Cd4BeSe5 (I-4), Al_Be center, growth conditions giving the lowest defect formation energy by r2SCAN+rVV10 with HSE06 band edges => energy of formation for net charge +1 with the electron chemical potential at the VBM -1.63 eV, energy of formation for net charge 0 with the electron chemical potential at the VBM 0.32 eV
RhP3 (Im-3), (100) surface, ending in P over Rh and, on the other side, ending in P over P and Rh by r²SCAN => average surface energy 1.32 J/m^2, mean direction-averaged surface stress (tensile positive) -0.9 N/m